Simulation summary

PBEsol, at the ground state's structure predicts that potassium lanthanum sulfide [R-3m] has an estimated E_C − E_5d(Ce³⁺) of 0.13 eV.